DFT results

We ran DFT-HSE06 on Ba(ClO4)2·3H2O in P63/m and found that its calculated band gap is 7.7 eV.

We ran DFT-HSE06 on CoS in P4/nmm and found that its calculated band gap is 0.0 eV.

We ran DFT-HSE06 on HgV2Cl4 in C2/m and found that its calculated band gap is 3.3 eV.

When O3W (P21/c) is measured, the band gap is 2.7 eV (n-type). When O$_3$W in Pbcm, orthorhombic is calculated with GW (G0W0 from r²SCAN), the calculated band gap is 2.8 eV.

We ran DFT-HSE06 on B$_4$BaO$_{12}$Sb$_2$ in C2/c, monoclinic and found that its calculated band gap is 5.5 eV.

When Y3AuS6 in P-1 is calculated with DFT-HSE06, the calculated band gap is 1.5 eV.

We ran r²SCAN+rVV10 on Cs$_2$Lu$_2$SSb$_2$ in I4/mmm, tetragonal and found that its calculated band gap is 0.0 eV.

When Na$_2$O$_6$PbTe in Pnn2, orthorhombic is calculated with DFT-r2SCAN, the calculated band gap is 1.6 eV.

When NiPt$_4$V$_5$ in P4/mmm, tetragonal is calculated with DFT-r2SCAN, the calculated band gap is 0.0 eV.

We ran DFT-HSE06 on NbSe$_4$W in P-6m2, hexagonal and found that its calculated band gap is 0.0 eV.

When Al$_2$AuPd in P4/mmm, tetragonal is calculated with DFT-r2SCAN, the calculated band gap is 0.0 eV.

We ran DFT-HSE06 on Hf$_2$N$_2$O in P2/c, monoclinic and found that its calculated band gap is 3.2 eV.

When Ca2Mn7P4 in Pmn21 is calculated with DFT-HSE06, the calculated band gap is 0.0 eV.

We ran DFT-HSE06 on CrCs$_2$S$_6$U$_2$ in C2/m, monoclinic and found that its calculated band gap is 1.5 eV.

When Cl$_3$Cs$_2$ISn in I4mm, tetragonal is calculated with DFT-HSE06, the calculated band gap is 2.0 eV.

We ran DFT-HSE06 on PaRb$_3$Te$_8$U$_3$ in R-3m, rhombohedral and found that its calculated band gap is 1.1 eV.